formula & space group & case & method & remark & [E(slab + n N) − E(slab) − (n/2) E(N2)]/n without ZPE [eV] \\
\hline
Mo & Im-3m & free-standing 0.63 nm thick (100) film, 4 atomic layers, with 10.1 N atoms/nm² adsorbed in an ordered layer on the top face & PBEsol on rescaled r2SCAN geometries & not checked against measurements & -2.11 \\